α-cristobalite SiO2 (101) slab, NH2 coverage 4.9 nm⁻², etch step (*O)3Si(NH2) + HF(g) + H2O(g) → (*O)2SiF(NH2) + *OH + H2O(g) (HF breaking the Si-O back bond, with H2O as the proton's relay), 1.63 nm² cell by rev-vdW-DF2//r2SCAN+rVV10 (remark: r2SCAN+rVV10 missed its lab check on barriers; a better way to the gas may need less; a lower path may exist; the surface is metastable, as it has a lower form) => ΔE_overall (maximum of later-state minus earlier-state energy, incl. desorption) 1.86 eV
out-diffusion of nitrogen at the stepped (321) surface of molybdenum, the most weakly bound atom of an adsorbed layer of 10.8 N atoms/nm² (6 per cell), with the others left on the surface, from its most stable site 2.15 to 4.3 Å deep to that up to 2.15 Å deep by rev-vdW-DF2 (remark: not checked against measurements; a whole plane shifted sideways, so it may depend on the slab's size) => E_a (overall, without ZPE) 1.31 eV, zero-point energy (ZPE) contribution to the activation barrier -0.02 eV, attempt frequency ν_0 (T = 300 °C) 7.4e+12 s⁻¹
fluorinated wz-ZnO(10-10), 11.9 F nm⁻², ligand transfer F* + Zn(acac)2 → acac* + ZnF(acac), which hands acac to a top Zn atom (originally bonded to 4 F and 1 O), 1.34 nm² cell by r2SCAN+rVV10 (remark: this method missed its lab check on barriers; a higher saddle may lie on the way; a lower path may exist; a more strongly bound state lies off this path; the saddle may be that of another motion; the surface is metastable, as it has a lower form) => max_(i<j) (E_j − E_i) along the reaction path, including desorption 2.21 eV
(01-12) face of α-AlF3 after addition of one AlF3 formula unit, ligand transfer F* + NbCl5 → Cl* + NbFCl4, which hands Cl to the added Al atom (originally bonded to 5 F), 1.92 nm² cell by ωB97M-V//r2SCAN+rVV10 (remark: r2SCAN+rVV10 missed its lab check on barriers; a higher saddle may lie on the way; a lower path may exist; a more strongly bound state lies off this path; the barrier may be largely the molecule's release from another site) => max_(i<j) (E_j − E_i) along the reaction path, including desorption 1.81 eV